DFT results

Within LDA, Sc4P2SbAsO16 (Immm) is found to have a theoretical bandgap energy of 0.93 eV.
Nb$_2$CSe$_2$ (R-3m) was studied in rVV10, where its B$_0$ equals 66 GPa.
Pd$_2$Cu$_7$AlSn$_2$ (Imm2) was studied in BEEF-vdW (remark: doubtful: it includes the strain energy of another functional's geometry), where its ΔH$_f$ equals -0.14 eV per atom.
F substituting for O in KPtO$_6$I (P312) (1/18 substitution) was studied in HSE06, where its theoretical largest eigenvalue gap in the neighborhood of the Fermi level equals 1.672 eV, its theoretical occupied-unoccupied gap equals 1.672 eV, its total spin magnetic moment of the cell equals 1 Bohr magnetons and its largest atomic spin magnetic moment equals 0.224 Bohr magnetons.